First-principles data

With PBEsol on HSE06 geometries, we obtain for F incorporated on the O sublattice adjacent to a vacant Mg site in B1 magnesium monoxide (charge 0, spin 1/2, about C4v symmetry, nucleus: O with 6 Mg at 2.08 to 2.14 Å, 2.94 Å from the atom with the most spin, mean of 4 alike) (remark: HSE06, which gave the structure, may spread the hole too far) an isotropic ¹⁷O hyperfine coupling a of -1.16 MHz, an axial ¹⁷O hyperfine coupling b (A∥ = a + 2b) of -6.07 MHz, a quadrupole coupling eQVzz/h of ¹⁷O of -0.73 MHz and a net spin on the atom (in its Voronoi cell) of 0.037 electrons.
Calculations on substitutional Mn at a lattice site 0.8 Å below the stepped Ru(101̄5) surface with r²SCAN+rVV10 on rescaled rev-vdW-DF2 geometries (remark: the same calculation in rev-vdW-DF2 missed its lab check on pure metals; its moment differs between functionals, so its structure may too) yield a substitution energy (Mn taken from a free Mn atom, Ru returned to solid Ru) of -4.06 eV and a segregation energy (from the like site 3.9 Å deep, negative if this site is favored) of -0.59 eV.
With DFT (r2SCAN), we obtain for interstitial O at the coincidence interface of Al-terminated θ-CuAl2(001) with O-terminated α-quartz SiO2(0001) (area per solute 1.08 nm², supercell with 3:5 surface cells, rotation angle 15°, in-plane strains in SiO₂ of 3.5% and -0.4%) (remark: this method missed its lab check; an idealized interface, with no sites tried inside the SiO2; the partner has distorted; the conductor would break within itself first; the fracture surfaces are metastable; the bare oxygen-rich face may have a lower form) a Rice-Wang change in the work of separation per solute atom (negative if embrittling) (solute on the CuAl2 fracture surface) of 0.38 eV.
Calculations on defect complex of N_O and H near the interface of amorphous HfO₂ on amorphous InGa₃Zn₂O₈ (0.6 Å from interface 1 on the amorphous InGa₃Zn₂O₈ side) with hybrid DFT (HSE06) (remark: one site in one model; includes a wider rearrangement of the stack; an unsure charge correction; the passivant doesn't stay bonded at the defect; not checked against measurements) yield a binding energy (positive if bound) relative to interstitial H 4.9 Å into the amorphous InGa3Zn2O8 (Fermi level at the VBM of amorphous InGa3Zn2O8) of -0.33 eV and a binding energy (positive if bound) relative to interstitial H 4.9 Å into the amorphous InGa3Zn2O8 (Fermi level at mid-gap of amorphous InGa3Zn2O8) of -0.33 eV.
Calculations on W incorporated on the In sublattice adjacent to the O self-interstitial in indium gallium zinc oxide in P2/m (ordered-cation cell, In site, coordination number 6 (O), d_avg = 2.19 Å, M = 0 μB (q = +3), M = 1 μB (q = +2), metastable at q = +3) with DFT (r2SCAN) (remark: one charge is never the lowest (negative U); the carrier changes its orbital on the way; such barriers missed their lab check, and real ones can be far lower) yield a classical capture barrier from the configuration-coordinate curves (hole capture at charge +2) of 0.46 eV.
With r²SCAN+rVV10, we obtain for an isolated Au adatom on Cu(100) under 1.5% biaxial tensile strain an energy change on exchange with a surface atom of 0.149 eV.
Calculations on a Ga atom (bonded to 4 O; 3.52 Å from the defect) at an O vacancy (charge 0; the missing O was bonded to 2 Ga and 1 Zn; nearest metals Ga at 1.4 Å, Ga at 1.7 Å, Zn at 2.3 Å, Ga at 3.1 Å and Ga at 3.1 Å) in amorphous Ga-Zn-O with Ga:Zn = 2:1 with HSE06 on r²SCAN geometries (remark: such values missed their lab check; a learned potential made the glass) yield a quadrupole coupling C_Q of ⁷¹Ga of 26.1 MHz.
With PBEsol ΔSCF on r²SCAN+rVV10 geometries, we obtain for a Si atom (in SiH2; bonded to 2 H, and to 2 O of the surface) of reacted SiH2I2 (split into SiH2 (on O) and 2 × I (on Zn)) on hydroxylated w-ZnO(0001) with a bridging OH coverage of 5.6 nm⁻² (surface concentration Γ = 0.92 nm⁻²) (remark: not checked against measurements; the slab has an unscreened polarization field; other products may be lower) a core-level Si 2p3/2 binding-energy shift (relative to Si bonded to 2 H and 2 I in gaseous SiH2I2) of -3.37 eV.
Calculations on a gain peak (mostly the O-H stretch of hydrogen-bonded OH bonded to Si) in the infrared difference spectrum (after less before, reacting groups only, field normal to the surface, 20 cm-1 line width) of the step O-HfCl3* + H2O2 → O-HfCl2(OOH)* + HCl (earlier: HfCl4 binds at O-H and loses Cl as HCl) on OH-terminated α-cristobalite SiO₂(101) with 4.9 single Si-OH groups per nm² (simulation cell of 1.6 nm²) with r²SCAN+rVV10 (remark: such values missed their lab check in r2SCAN+rVV10; the product may have lower forms) yield a harmonic wavenumber of 3552 cm-1.
Calculations on Zr incorporated on the In sublattice adjacent to the O self-interstitial in bixbyite diindium trioxide in Ia3̄ (ground-state structure at each charge state q) with DD-r²SCAN (remark: not checked against measurements) yield a lowest principal value of the elastic dipole (positive if it expands the crystal) (charge -1, Fermi level at the valence band top) of 4.7 eV, a middle principal value of the elastic dipole (positive if it expands the crystal) (charge -1, Fermi level at the valence band top) of 9.8 eV and a highest principal value of the elastic dipole (positive if it expands the crystal) (charge -1, Fermi level at the valence band top) of 10.4 eV.
Calculations on an In atom (bonded to 6 O; 2.83 Å from the defect) at an O vacancy holding two H (charge +2; as one H on metal and a hydroxyl; the missing O was bonded to 4 In; nearest metals In at 2.2 Å, In at 2.2 Å, In at 2.2 Å, In at 2.7 Å and In at 3.8 Å) in amorphous In-Ga-O with In:Ga = 3:1 with LAK on r²SCAN geometries (remark: such values missed their lab check, which had only other elements; a learned potential made the glass) yield a quadrupole coupling C_Q of ¹¹⁵In of 254 MHz.
With ωB97M-V//ωB97X-D3(BJ), we obtain for gas-phase ligand exchange between Ga(CH₃)₃ and BBr₃ to form Ga(CH₃)₂Br and BBr₂CH₃ (remark: not checked against measurements) an activation enthalpy at 298 K (from separated reactants, singlet path) of 17.0 kJ/mol.
Calculations on (111) cleavage of beryllium telluride in F4̄3m (interlayer spacing 2.45 Å at the cut, Be termination on one face and Te on the other) with DFT (r2SCAN) (remark: on a k-mesh that may miss the band edges) yield a computed band gap (at a rigid opening of 1.05 Å) of 1.25 eV, a computed band gap (at a rigid opening of 1.4 Å) of 0.68 eV, a computed band gap (at a rigid opening of 1.9 Å) of 0.00 eV, a computed band gap (at a rigid opening of 2.6 Å) of 0.00 eV and a computed band gap (at a rigid opening of 3.6 Å) of 0.00 eV.
With HISS, we obtain for C on Al's site in wurtzite AlN in P63mc (net spin 0 μB at charge +1 and 1 μB at charge 0) (remark: one vibration describes it poorly; from an extrapolated curve; such values missed their lab check) a Huang Rhys factor (charge 0, from the geometry of charge +1) of 71.
With RPBE//r²SCAN+rVV10, we obtain for the etch step (*N)(*O)2Si(NH2) + HF(g) → (*N)(*O)SiF(NH2) + *OH (HF breaking the Si-O back bond) on amorphous Si2N2O with 1.7 NH2, 3.4 OH and 3.4 NH per nm² (at the Si that starts bonded to O at 1.63, O at 1.64, N at 1.71 and N at 1.72 Å, whose 1.63 Å bond breaks, 1.18 nm² cell) (remark: r2SCAN+rVV10 missed its lab check on barriers; its edge-sharing tetrahedra may be unusually reactive; one patch of a glass that a learned potential made; one site of one small amorphous model; the surface is metastable, as it has a lower form) an activation barrier (from the adsorbed state) of 1.24 eV, a transition-state energy (relative to the separated reactants) of 0.63 eV and a reverse barrier of 0.49 eV.
Calculations on the recoil ejection of Br from the surface of initially bare Ge(100), with buckled dimers (p(2×2)), then modified (added Br: 3.1 per nm²) (kick along the outward normal to the Br atom, which has 1 Br-Ge bond to the surface and is outermost, 1.28 nm² cell at 0 K) with r²SCAN molecular dynamics (remark: not checked against measurements) yield an outward kinetic energy left to the Br once it has escaped (estimated after a recoil of 3.893 eV) of 0.14 eV and an outward kinetic energy left to the Br once it has escaped (estimated after a recoil of 4.809 eV) of 1.21 eV.